Calculated properties

Crystal & Case & Method & Remark & Result \\
\hline
NH3 adsorbed on C6H6-precovered Mo(110) with 1.7 C6H6 per nm² & 1.75 nm² cell & rev-vdW-DF2 & - & net Bader charge on the adsorbate 0.02 e; work function change on adsorption -0.21 eV; highest harmonic wavenumber of the adsorbate 3418 cm-1 \\
cyclo[C(CH(CH2)2)CHCC(CH3)(O)CHCH] adsorbed on Ru(10-15) & - & rev-vdW-DF2 & - & net Bader charge on the adsorbate -1.49 e; work function change on adsorption (one adsorbate per 1.69 nm²) -0.43 eV; highest harmonic wavenumber of the adsorbate 3015 cm-1 \\
trimethyl(pyrrolidino)silane adsorbed on amorphous SiO2 with 4.1 Si-CH3 per nm² & coverage 0.69 per nm², intact & r2SCAN+rVV10 & one small patch, and a learned potential made the glass & net Bader charge on the adsorbate 0.02 e; vacuum level shift on adsorption 0.00 eV \\